According to RPBE ΔSCF on r2SCAN+rVV10 geometries, a surface Mo atom (bonded to H, O and 10 Mo, and to S of the adsorbate; 1.1 Å below the adsorbate-free surface's top heavy atom) beside reacted BuSH (split into C4H9S (on Mo) and H (on Mo)) on Mo(110) surface with a 1/2 ML (2×1) oxygen overlayer in threefold sites (surface concentration Γ = 0.89 nm⁻²) (remark: its lab check passed, but had no case like this; other products may be lower) has a Mo 3d5/2 BE (vs. E_F, one-point calibration to experiment) of 228.07 eV and a Mo 3d5/2 chemical shift referenced to the substrate's own Mo 3d5/2 line of 0.18 eV.